We ran r²SCAN on SnCdPbTe3 (#156) and found that its formation energy is -0.39 eV atom⁻¹.

When B2Al2N3As (#25) is calculated with optB88-vdW, the formation energy is -0.76 eV atom⁻¹.

We ran PET-OMat-S (machine-learned potential) on LiCeGe (#194) and found that its formation energy is -0.56 eV atom⁻¹.

When CsNO2 (Imm2) is calculated with GGA-PBEsol, the formation energy is -1.01 eV atom⁻¹. Experiment gives CsNO2 (Pm-3m) a formation enthalpy of -85 kcal/mol (298 K).